Calculated properties

Q: What does rMS-RPBEl give for Sc₁₄HfTi [Amm2, No. 38]?
A: The electronic DOS in a window of about ±0.4 eV centered on the Fermi energy is 1.571 states/eV per atom.

Task: estimate the DFT-r2SCAN result for chromium at the vanadium position in B2 VRu [Pm-3m, No. 221] (6.25% Cr-doped).
Answer: electronic DOS in a window of about ±0.4 eV centered on the Fermi energy 0.965 states/eV per atom, near-EF spin polarization 56.64 %, total spin magnetic moment of the cell 14.55 μB and maximum site-projected spin moment 3.206 μB

Q: What does r2SCAN+D3(BJ)-ATM+SOC give for Ba₂LaHfO₆ [C2/m, No. 12]?
A: The electronic DOS in a window of about ±0.4 eV centered on the Fermi energy is 0.840 states/eV per atom.

Task: estimate the DFT-r2SCAN result for manganese at the titanium position in HfTiIr₄Zn₂ [P4/mmm, No. 123] (1-in-4 replacement) (remark: doubtful: the average over energy may be far from the value at the Fermi level itself, and can even change the other way).
Answer: electronic DOS in a window of about ±0.4 eV centered on the Fermi energy 0.170 states/eV per atom

Q: What does DFT-HSE06 give for tin at the arsenic position in La₂Pd₂PAsO₂ [P4mm, No. 99] (1-in-4 replacement)?
A: The electronic DOS in a window of about ±0.4 eV centered on the Fermi energy is 0.234 states/eV per atom.

Task: estimate the r2SCAN+SOC result for Zr5BSn3 [P63/mcm].
Answer: electronic DOS in a window of about ±0.4 eV centered on the Fermi energy 0.580 states/eV per atom

Q: What does vdW-DF-C09 give for Co substituting for Nb in NbS [P-3m1] (1 in 18)?
A: The electronic DOS in a window of about ±0.4 eV centered on the Fermi energy is 0.600 states/eV per atom.

Q: What does DFT-PBEsol give for Zr₆IrSb₂ [P-62m, No. 189]?
A: The electronic DOS in a window of about ±0.4 eV centered on the Fermi energy is 0.806 states/eV per atom, the Voigt–Reuss–Hill shear modulus is 66.31 GPa, the isotropic Young's modulus in the Voigt–Reuss–Hill (VRH) scheme is 170.1 GPa, the C11 is 216.1 GPa, the C12 is 98.14 GPa and the C13 is 89.08 GPa.